Ru-site Na in amorphous Ru$_{70}$Ta$_{30}$ (mean value over the sites sampled) was studied in r²SCAN (remark: not checked against measurements; a learned potential made the glass; only 1 site gave a value; sites were chosen for an easy hop of the host's atom), where its E$_{bind}$ to an adjacent Ru vacancy (> 0 for attraction) equals 0.44 eV and its jump barrier into an adjacent ruthenium vacancy equals 0.36 eV.
Within r²SCAN, an O atom (bonded to 3 In and 1 Zn; 3.06 Å from the defect) at an O vacancy holding one H (charge -1; as H on metal; the missing O was bonded to 2 In and 2 Zn; nearest metals Zn at 1.8 Å, In at 1.9 Å, In at 1.9 Å, Zn at 2.5 Å and Zn at 3.1 Å) in amorphous indium gallium zinc oxide with an atomic ratio of In:Ga:Zn = 5:1:6 (remark: not checked against measurements; a learned potential made the glass; the structure isn't a minimum in HSE06; metals trap two of the electrons, and in HSE06 such forms are almost never as stable as charge +1; without the cell's charged background, about 0.2 eV higher per unit of positive charge; with the core hole its sign may differ) is found to have an initial-state O 1s core-level shift (CLS) from the mean O binding energy in the defect-free film of 0.42 eV and an O 1s binding energy shift in the initial-state approximation, relative to the same atom without the defect of 0.06 eV.
Within r²SCAN, C on O's site next to La on Hf's site in monoclinic HfO2 [P21/c] (on the O site with 4 Hf neighbours at a mean 2.20 Å, net spin 0 μB at charge -1 and 1 μB at charge -2, in a metastable form at charge -2) (remark: a lower electronic state was found; such values missed their lab check) is found to have a Franck–Condon shift d$_{FC}$ in charge state -1, from the geometry of charge state -2 of 1.79 eV, a Huang–Rhys factor for lattice relaxation after the charge-state change -2 → -1, evaluated in charge state -1 of 48, a 1D effective phonon energy ħΩ, charge -1, -1/-2 CCD of 34 meV and a 1D effective phonon energy ħΩ, charge -2, -1/-2 CCD of 27 meV.
The (N$_\text{C}$–V$_\text{Si}$) defect complex in 3C-SiC [F-43m] (3C polytype, charge -1, spin 1, about C3v symmetry, nucleus: Si with 4 C at 1.83 to 1.91 Å, 1.83 Å from the atom with the most spin, mean of 6 alike) was studied in HSE06 (remark: the isotropic part lacks core polarization), where its A$_{iso}$(²⁹Si) equals 11.2 MHz and its ²⁹Si anisotropic hyperfine parameter b (with A∥ = a + 2b) equals -0.45 MHz.
the reaction Al(CH3CH(CH2)CH3)2(dmap)* → Al(CH3CH(CH2)CH3)(dmap)* + CH3CH(CH2)CH3* on Al/Cu-terminated η2-CuAl(001) (axes b < c < a) (dmap: 1-dimethylamino-2-propoxide) was studied in harmonic transition-state theory on rev-vdW-DF2 (remark: this method missed its lab check on barriers), where its log10 of the rate constant of the forward reaction in s⁻¹ at 200 °C equals 9.8, its log10 of the rate constant of the forward reaction in s⁻¹ at 300 °C equals 10.3, its log10 of the rate constant of the forward reaction in s⁻¹ at 400 °C equals 10.7, its log10 of the reverse rate coefficient in s⁻¹ per surface site at 300 °C, for unit coverages of the reacting species equals 6.9 and its log10 of the probability of reaction per surface impingement from the gas at 300 °C equals 0.0.
Within PW6B95-D3(BJ)//ωB97X-D3(BJ), the gas-phase abstraction Ni(EtCp)2 + F → Ni(cyclo[C(CHCH3)CHCHCHCH])(EtCp) + HF (remark: the same calculation in ωB97M-V missed its lab check on transition metals' reaction enthalpies) is found to have a ΔH of reaction at 298 K of -214.9 kJ mol⁻¹.
Within harmonic transition-state theory on rev-vdW-DF2, the reaction Cu(hfac)(vtms)* → Cu(CF3C(O)CC(CF3)O)(vtms)* + H* on Al-terminated θ-CuAl2(001) precovered with 15.9 Al per nm² (1.83 nm² cell, hfac: hexafluoroacetylacetonate, vtms: vinyltrimethylsilane, SiC5H12) (remark: this method missed its lab check on clean surfaces' barriers; the surface itself rearranges; a bond is so stretched that an adsorbate may be little more than its pieces; an adsorbed state may be short-lived; it may split as it lands; the barrier may be far too high, as the path may not begin at the reactant's lowest pose; may be too fast, as any rise to the separated fragments isn't counted) is found to have a log10 of the rate constant of the forward reaction in s⁻¹ at 200 °C of -10.0, a log10 of the rate constant of the forward reaction in s⁻¹ at 300 °C of -5.8 and a log10 of the rate constant of the forward reaction in s⁻¹ at 400 °C of -2.9.
Within r²SCAN, W diffusion along the Σ11 (332)[1-10] symmetric tilt grain boundary in bcc Mo (remark: this method missed its lab check) is found to have an E$_{m}$ of the W–vacancy complex on Mo sites, ∥ [1-10] of 1.63 eV, an E$_{m}$ of the W–vacancy complex on Mo sites, ∥ [11-3] of 1.27 eV, a migration activation energy E$_{m}$ of interstitial(cy) W parallel to [1-10] of 1.11 eV and a migration activation energy E$_{m}$ of interstitial(cy) W parallel to [11-3] of 0.85 eV.
a near-interface oxygen vacancy in the HfO$_{2}$/Ga-terminated GaAs(001) stack (2.3 Å into the amorphous HfO2 from interface 2, the lower cation-terminated (001) face of GaAs against HfO2, at a site bonded to 3 Hf, Fermi level at the VBM of GaAs, against O2 molecules) was studied in HISS (remark: one site in one model; the defect moves or rebonds away from this site; not converged with the cell's size; a lower structure may be missing; not checked against measurements), where its formation energy of the defect with charge q = +2 equals 1.91 eV.
The band of the antisymmetric C-H stretch of CH3 bonded to N (the 3rd highest in wavenumber of 3 such; 2 modes per cell) at the reacting site after the step Ti(NMe2)4 → Ti(NMe2)3* + NMe2* on bare Ir(111) (1.0 nm² cell) was studied in rev-vdW-DF2 (remark: the product may have lower forms), where its bond length averaged over the stretching bonds equals 1.112 angstrom.
A Fe$_\text{Si}$ center in Si$_{2}$N$_{2}$O [Cmc2$_{1}$] (μ$_{tot}$(q = 0) = 4 μB, μ$_{tot}$(q = -1) = 5 μB) was studied in HISS (remark: such values missed their lab check), where its vertical optical emission energy, conduction band to defect, charge 0 before capture equals 5.08 eV, its vertical optical transition energy for electron ionization at q = -1 equals 6.96 eV, its vertical emission energy for radiative capture of a hole by the defect in charge state -1 equals 0.47 eV and its E$_{opt}$ (vertical), hole photoionization to the valence band from charge 0 equals 2.35 eV.
Within r2SCAN with half a core hole, an O atom (neighbours Zn at 1.81 Å (which has 3 O), Zn at 1.88 Å (4 O), Zn at 2.06 Å (4 O), Zn at 2.07 Å (4 O); 2.76 Å from the defect) at an O vacancy (charge +2; the missing O was bonded to 1 In and 3 Zn; nearest metals Zn at 2.4 Å, In at 2.4 Å, Zn at 2.5 Å, Zn at 2.7 Å and Zn at 2.9 Å) in amorphous In-Zn oxide (In:Zn = 1:3) (remark: such values missed their lab check; a learned potential made the glass) is found to have an O K-edge absorption onset shift relative to the same atom without the defect of -0.95 eV and an O K-edge XANES centroid shift (same atom, with defect minus without) of -0.17 eV.